Computed values

Compound, Symmetry, System, Functional, Remark, Result, expt.
PtNiCuAl3, P3m1, -, SOGGA11, -, volume 13.7 Å³/atom, -
TaMo3Au2, Amm2, -, PBEsol, -, volume 16.1 Å³/atom, -
wurtzite MgSe, -, -, r2SCAN+D3(BJ), -, theoretical bandgap energy 3.38 eV, "MgSe (zincblende, F-43m): band gap 4.0 eV"
Nb2O5, C2/m, under uniaxial strain of +0.8% in the [100] direction, PBEsol, -, wavenumber of the lowest-lying optical phonon at the Brillouin zone centre (negative if imaginary) 86.95 cm-1; average electronic part of the relative permittivity 4.249; mean long-wavelength refractive index 2.061, "unstrained Nb2O5 (B, C2/c): refractive index 2.64 (at 632.8 nm)"
ScBC, P6_3/mmc, -, r2SCAN, -, volume 8.9 Å³/atom, -
Pb3SSeTe, P3m1, -, r2SCAN, -, heat of formation -0.43 eV atom⁻¹, -
Zr3Nb3N4, R32, -, HSE06, without LO-TO splitting, highest-frequency Γ mode without LO–TO splitting 616 cm-1, -
KBaSc2O6, P4/mmm, -, PBEsol, -, heat of formation -2.39 eV atom⁻¹, -
CsKRb2Te2, P-3m1, -, PET-OMAD-S+D3(BJ) (machine-learned potential), -, bulk modulus B_0 18 GPa, -
CsNaHgF6, P3m1, -, HSE06, -, volume 20.5 Å³/atom, -
AgGaTe2, R3m, lattice parameters set to AgInTe2 values, PBEsol, -, density of states within about 0.2 eV of the Fermi energy 0.281 states/eV per atom; average Fermi velocity 3.398 10⁵ m/s, -
SrCaAl4O8, F-43m, -, r2SCAN+D3(BJ)-ATM, -, theoretical bandgap energy 4.37 eV, -
NaCl-type CdSe, -, +2% biaxial strain parallel to (001), HSE06, without LO-TO splitting, highest-frequency Γ mode without LO–TO splitting 109 cm-1, "unstrained CdSe (wurtzite, P63mc): zone-centre TO phonon 166 cm⁻¹ (A1 (E parallel to c))"
TiCoSi, P-62m, -, PBEsol, -, density of states within about 0.2 eV of the Fermi energy 0.717 states/eV per atom, -
La2AuO2, I4/mmm, -, r2SCAN+rVV10, -, heat of formation -2.84 eV atom⁻¹, -
face-centered cubic Au, -, +3% biaxial strain parallel to (111), N12, -, basal-plane ρλ 8.741 10⁻¹⁶ Ω m²; c-axis resistivity scaling figure of merit (ρ_0λ) 8.453 10⁻¹⁶ Ω m²; direction-averaged in-plane stress σ_ip (positive for tension) 3.980 GPa, -